Computed values

Formula	System	Functional	Remark	Hf 4f7/2 binding energy (referenced to the vacuum level of the adsorbate-free surface, calibrated to one measured line) [eV]
hydroxylated (-111) surface of monoclinic HfO2 with 2.3 terminal and 2.3 bridging OH groups per nm²	surface Hf atom (bonded to 6 O, and to O of the adsorbate; 1.9 Å below the adsorbate-free surface's top heavy atom) beside the adsorbed product of the step O-W(NtBu)2(NMe2)* + H2O → O-W(NtBu)2(OH)* + HNMe2 (earlier: W(NtBu)2(NMe2)2 binds at O-H and loses NMe2 as HNMe2), areal coverage of 0.76 per square nanometer	r2SCAN ΔSCF on r2SCAN+rVV10 geometries	its lab check passed, but had no case like this; its calibration, in a metal, may not carry over; the product may have lower forms; less sure for a transition metal in a compound	21.28